Calculated properties

* ordered Mg0.25Cd0.25Hg0.5S [Pmm2, orthorhombic], at the lattice parameters of MgCdHg2Se4: hybrid DFT (HSE06) calculated electronic band gap 1.32 eV
* Pb2VO4 [I4/mmm, tetragonal]: DFT-PBEsol (remark: doubtful: the cell is unstable against strain in DFT) elastic stiffness coefficient c11 247.0 GPa, elastic stiffness coefficient c12 110.8 GPa, elastic stiffness coefficient c13 98.71 GPa, elastic stiffness coefficient c33 199.3 GPa, elastic stiffness coefficient c44 -188.2 GPa
* Zn4O3S [I-42m, tetragonal], [110] axis strained by +1.6%, remaining dimensions unchanged: optB88-vdW hole effective mass (harmonic mean over directions) 0.412 m_e
* ordered LiBTe0.25S0.25Se1.5 [P1, triclinic]: PET-OMAD-S (machine-learned potential) lowest optical phonon frequency at Γ (imaginary shown as negative) 45.16 cm-1
* Sb2As2Te3 [Pm], at 3 GPa: rev-vdW-DF2 electronic density of states near the Fermi level (within about 0.4 eV) 0.209 states/eV per atom
* KAgO2 [Pmmm, orthorhombic], (001) in-plane biaxial strain of -3%: AM05 hole effective mass (harmonic mean over directions) 1.666 m_e, energy difference ΔE with respect to the unstrained lattice 11.35 meV per atom, avg. in-plane stress (+ = tension) -3.891 GPa
* ordered Mg0.2Zn0.8Se [I4/mmm, tetragonal]: DFT-PBEsol V/N 18.7 Å3/atom
* Y4Ge3 [I-43d, cubic], at p = 1.5 GPa: hybrid DFT (HSE06) calculated electronic band gap 0.00 eV
* K2HgSnSe4 [I-42m, tetragonal]: DFT-PBEsol hole effective mass (harmonic mean over directions) 0.900 m_e, arithmetic mean of the Voigt and Reuss shear moduli 11.74 GPa, VRH-averaged elastic modulus E 29.90 GPa, elastic stiffness coefficient c11 38.06 GPa, elastic stiffness coefficient c12 13.03 GPa
* In6AlSb7 [R3m, rhombohedral], -1.5% [1-100] uniaxial strain: hybrid DFT (HSE06) calculated minimum direct band gap 0.464 eV
* Ba2Sc2O5 [P4/mmm]: hybrid DFT (HSE06) conduction-band effective mass 0.72 m_e
* IrMn8 [I4/mmm, tetragonal]: DFT-PBEsol (remark: not the ground state; doubtful; without LO-TO splitting) ω_max(Γ) 304 cm-1